crystal  space group  case  theory  remark  result
Pd  Fm-3m  Ti substituting for Pd, 1 in 27  r2SCAN+SOC  -  electronic DOS in a window of about ±0.4 eV centered on the Fermi energy 1.397 states/eV per atom
RhPt3Al4  R3  Pb substituting for Al (next to 6 Al, 5 Pt and 2 Rh), 1 in 16  HISS  -  electronic DOS in a window of about ±0.4 eV centered on the Fermi energy 0.327 states/eV per atom
RuNi$_6$Zn  P4/mmm  -  r2SCAN+rVV10  -  electronic DOS in a window of about ±0.4 eV centered on the Fermi energy 1.325 states/eV per atom
TiNbCAs  P$\bar{3}$m1  neutral Nb-on-As antisite defect (NbAs), 32-atom supercell  rev-vdW-DF2  -  electronic DOS in a window of about ±0.4 eV centered on the Fermi energy 0.389 states/eV per atom
NbS2  P-6m2  -  r2SCAN+rVV10  -  electronic DOS in a window of about ±0.4 eV centered on the Fermi energy 0.699 states/eV per atom
Ti$_2$WCu  P4/mmm  neutral W-on-Ti antisite defect (WTi), 32-atom supercell  DFT-r2SCAN  -  electronic DOS in a window of about ±0.4 eV centered on the Fermi energy 0.934 states/eV per atom
Nb2V3Al  P63/mmc  -  DFT-PBEsol  -  electronic DOS in a window of about ±0.4 eV centered on the Fermi energy 1.050 states/eV per atom
Cu2GeS3  Imm2  Se substituting for Ge, 1 in 5  DFT-r2SCAN  doubtful: the average over energy may be far from the value at the Fermi level itself, and can even change the other way  electronic DOS in a window of about ±0.4 eV centered on the Fermi energy 0.205 states/eV per atom
Sc2NiIn  P4/mmm  neutral In vacancy, 32-atom cell  HSEsol  -  electronic DOS in a window of about ±0.4 eV centered on the Fermi energy 0.442 states/eV per atom
NiAl$_2$O$_4$  I4$_1$/amd  Mo substituting for Al (MoAl), sublattice concentration 1/8  DFT-r2SCAN  doubtful  electronic DOS in a window of about ±0.4 eV centered on the Fermi energy 0.023 states/eV per atom; spin polarization near the Fermi level -100 %; total magnetic moment per cell 5 μB; largest single-site spin moment (m$_{max}$) 1.714 μB
IrPdCo$_2$Si$_2$  P4mm  -  PBEsol+SOC  -  electronic DOS in a window of about ±0.4 eV centered on the Fermi energy 1.015 states/eV per atom; largest single-site spin moment (m$_{max}$) 0.486 μB; highest atom-resolved orbital moment m$_L$ in absolute value 0.047 μB
CaCu$_4$In  F$\bar{4}$3m  neutral N interstitial defect ($\mathrm{N_{i}}$), 24-atom supercell  DFT-PBEsol  -  electronic DOS in a window of about ±0.4 eV centered on the Fermi energy 0.390 states/eV per atom
Ti$_4$Ir$_7$Si$_6$  Im$\bar{3}$m  Ta substituting for Ti (TaTi), sublattice concentration 1/8  vdW-DF-cx  -  electronic DOS in a window of about ±0.4 eV centered on the Fermi energy 0.791 states/eV per atom
NaBaNb$_2$O$_6$  P4/mmm  -  MS0  -  electronic DOS in a window of about ±0.4 eV centered on the Fermi energy 0.176 states/eV per atom
Cu$_2$Al$_3$  P$\bar{3}$m1  -  HSE12s  -  electronic DOS in a window of about ±0.4 eV centered on the Fermi energy 0.234 states/eV per atom
TiSn3S5Se3  P1  neutral Se vacancy (site 2 of 3), 24-atom cell  HSE06+D3(BJ)  -  electronic DOS in a window of about ±0.4 eV centered on the Fermi energy 0.102 states/eV per atom